* La2Hf3N6 in I4/mmm, No. 139: DFT (r2SCAN) shear modulus 57.4 GPa, Young's modulus 155 GPa
* Na3AlF6 in P21/c: DFT (r2SCAN) energy of formation -3.4 eV/atom; vs lab value: formation enthalpy -792.76 kcal/mol (cryolite, powder, 298.15 K, HCl solution calorimetry)
* Ni3Fe2Te2O12 in R3, No. 146: DFT (r2SCAN) largest atomic moment 3.87 μB, magnetisation 0.00 T, lead of parallel spins over the best other order -39 meV per magnetic atom
* Cs3BaCa2Bi3 in Pmmn, No. 59: r²SCAN+rVV10 energy of formation -0.9 eV/atom